First-principles data

[EAM (force field)] NiTi2 [Fm-3m, #225], (111) surface plane, 13.3 Å film: surface energy = 1.24 J/m²
[MACE-MPA-0 (machine-learned potential)] InGa2AsSb2 [P3m1, #156], (11-20) surface plane, 6.6 Å film: surface energy = 0.38 J/m²